DFT results

Compound; Symmetry; System; Method; Remark; Result
C2N2Se; Pbca; fixed C2N2S cell; r2SCAN+D3(BJ); -; "average nearest-neighbor distance 1.294 Å; mean distance d_avg of the 2 nearest atoms from the Se site 1.849 Å"
ZnMg2Se2Te; I-4m2; strained +2.25% in shear between [100] and [001]; hybrid DFT (HSE06); -; "average nearest-neighbor distance 2.571 Å; shortest Te–X distance (X in the first shell) 2.739 Å; maximum first-shell bond length around tellurium 2.756 Å"
Ti2W3Si2C7; R3m; +2% axial strain along [0001] at fixed cross-section; DFT (r2SCAN); -; "average nearest-neighbor distance 1.981 Å; shortest Ti–X distance (X in the first shell) 1.992 Å; maximum first-shell bond length around titanium 2.195 Å"
Bi3SbV4O16; P2; +1.6% biaxial strain in the (100) plane, other dimensions held; DFT (r2SCAN); -; "average nearest-neighbor distance 1.820 Å; shortest V–X distance (X in the first shell) 1.661 Å; maximum first-shell bond length around vanadium 1.826 Å"
CF-type Al2CaO4; -; +3% (001) biaxial strain, out-of-plane dimension fixed; DFT (r2SCAN); -; "average nearest-neighbor distance 1.999 Å; shortest O–X distance (X in the first shell) 1.893 Å; maximum first-shell bond length around oxygen 2.070 Å"
Ti4N5; I4/m; +1.8% shear strain between [110] and [001]; DFT (r2SCAN); -; "average nearest-neighbor distance 2.042 Å; shortest N–X distance (X in the first shell) 2.041 Å; maximum first-shell bond length around nitrogen 2.205 Å"
δ-Ni3Nb; -; strained +2.25% in shear between [010] and [100]; DFT (r2SCAN); -; "average nearest-neighbor distance 2.503 Å; shortest Ni–X distance (X in the first shell) 2.492 Å; maximum first-shell bond length around nickel 2.688 Å"
GaRe2Ta; P4/mmm; fixed TaMn2Ga cell; DFT (r2SCAN); -; "average nearest-neighbor distance 2.638 Å; mean distance d_avg of the 14 nearest atoms from the Re site 2.808 Å"
NiPdMn2Sb2; R3m; +2% (0001) biaxial strain, out-of-plane dimension fixed; DFT (PBEsol); -; "average nearest-neighbor distance 2.565 Å; shortest Pd–X distance (X in the first shell) 2.647 Å; maximum first-shell bond length around palladium 2.689 Å"
HfTi2Zn2Al2; C2/m; +2.25% biaxial strain in the (001) plane, other dimensions held; DFT (r2SCAN); -; "average nearest-neighbor distance 2.681 Å; shortest Ti–X distance (X in the first shell) 2.821 Å; maximum first-shell bond length around titanium 2.986 Å"
MnNb2Te4; C2/m; up-up-down magnetic order; DFT (PBEsol); -; average nearest-neighbor distance 2.730 Å
TaMnCu6; P4/mmm; on the lattice of TaMnNi6; DFT (PBEsol); -; "average nearest-neighbor distance 2.494 Å; mean distance d_avg of the 12 nearest atoms from the Cu site 2.526 Å"
InAg3P2O8; C2/m; +3% (001) biaxial strain, out-of-plane dimension fixed; hybrid DFT (HSE06); -; "average nearest-neighbor distance 1.742 Å; shortest O–X distance (X in the first shell) 1.523 Å; maximum first-shell bond length around oxygen 1.559 Å"
In2NiO4; Imma; fixed NiGa2O4 cell; DFT (PBEsol); -; "average nearest-neighbor distance 1.941 Å; average distance from the In site to its first coordination shell 2.008 Å"
Pb2BaTe2Se; Immm; fixed SrPb2Te2Se cell; DFT (r2SCAN); -; "average nearest-neighbor distance 3.173 Å; mean distance d_avg of the 6 nearest atoms from the Ba site 3.337 Å"
CdNi4Ca4; C2/m; fixed Ca4Ni4Ga cell; DFT (r2SCAN); -; "average nearest-neighbor distance 2.584 Å; mean distance d_avg of the 4 nearest atoms from the Cd site 2.540 Å"
MnP-type NiGe; -; strained +1.5% in shear between [010] and [100]; DFT (r2SCAN); -; "average nearest-neighbor distance 2.324 Å; shortest Ge–X distance (X in the first shell) 2.324 Å; maximum first-shell bond length around germanium 2.487 Å"
VTi5C6; C2/m; +1.5% biaxial strain in the (100) plane, other dimensions held; DFT (r2SCAN); -; "average nearest-neighbor distance 2.154 Å; shortest C–X distance (X in the first shell) 2.141 Å; maximum first-shell bond length around carbon 2.200 Å"
IrCoTi8; P21/m; strained +1.5% in shear between [001] and [100]; DFT (r2SCAN); -; "average nearest-neighbor distance 2.618 Å; shortest Co–X distance (X in the first shell) 2.569 Å; maximum first-shell bond length around cobalt 2.586 Å"
ZrNbO4; Pmmm; on the lattice of ZrTiO4; DFT (r2SCAN); -; "average nearest-neighbor distance 2.016 Å; mean distance d_avg of the 6 nearest atoms from the Nb site 2.035 Å"
SnCr2MnSe6; R3; fixed MnCr2GeSe6 cell; DFT (r2SCAN); -; "average nearest-neighbor distance 2.514 Å; mean distance d_avg of the 6 nearest atoms from the Sn site 2.671 Å"
GaAlSe3; Cmc21; +2.4% biaxial strain in the (010) plane, other dimensions held; r2SCAN+D3(BJ); -; "average nearest-neighbor distance 2.439 Å; shortest Al–X distance (X in the first shell) 2.539 Å; maximum first-shell bond length around aluminum 2.691 Å"
PdIn2F5; P4/mmm; +2% biaxial strain in the (001) plane, other dimensions held; DFT (r2SCAN); -; "average nearest-neighbor distance 2.247 Å; shortest F–X distance (X in the first shell) 1.965 Å; maximum first-shell bond length around fluorine 2.118 Å"
Al5Ni2Hf; I4/mmm; -4.5% (001) biaxial strain, out-of-plane dimension fixed; DFT (r2SCAN); -; "average nearest-neighbor distance 2.445 Å; shortest Ni–X distance (X in the first shell) 2.364 Å; maximum first-shell bond length around nickel 2.694 Å"
CeRu2As2; I4/mmm; on the lattice of CeRu2P2; DFT (PBEsol); -; "average nearest-neighbor distance 2.503 Å; mean distance d_avg of the 5 nearest atoms from the As site 2.360 Å"
FeMn2As; F-43m; +3% (110) biaxial strain, out-of-plane dimension fixed; DFT (PBEsol); doubtful; "average nearest-neighbor distance 2.460 Å; shortest Fe–X distance (X in the first shell) 2.454 Å; maximum first-shell bond length around iron 2.525 Å"
CoCu2I4; Fmm2; +2.25% (001) biaxial strain, out-of-plane dimension fixed; DFT (r2SCAN); -; "average nearest-neighbor distance 2.611 Å; shortest Cu–X distance (X in the first shell) 2.631 Å; maximum first-shell bond length around copper 2.633 Å"
Ga5Sb3N7As; P3m1; fixed Ga5Al3N7As cell; r2SCAN+rVV10; -; "average nearest-neighbor distance 1.953 Å; mean distance d_avg of the 4 nearest atoms from the Sb site 2.204 Å"
ZrCu3LiTe4; P-43m; strained +2.4% in shear between [001] and [110]; hybrid DFT (HSE06); -; "average nearest-neighbor distance 2.682 Å; shortest Li–X distance (X in the first shell) 2.679 Å; maximum first-shell bond length around lithium 2.684 Å"
Ga2NSb; P3m1; strained +3% in shear between [1-100] and [0001]; DFT (PBEsol); -; "average nearest-neighbor distance 2.154 Å; shortest N–X distance (X in the first shell) 1.949 Å; maximum first-shell bond length around nitrogen 2.099 Å"
double perovskite Ba2FeMoO6; Fm-3m; -2.4% biaxial strain in the (110) plane, other dimensions held; DFT (r2SCAN); -; "average nearest-neighbor distance 2.113 Å; shortest Mo–X distance (X in the first shell) 1.930 Å; maximum first-shell bond length around molybdenum 1.941 Å"
trirutile Ta2ZnO6; -; +1.5% (100) biaxial strain, out-of-plane dimension fixed; DFT (r2SCAN); -; "average nearest-neighbor distance 2.010 Å; shortest O–X distance (X in the first shell) 1.990 Å; maximum first-shell bond length around oxygen 2.171 Å"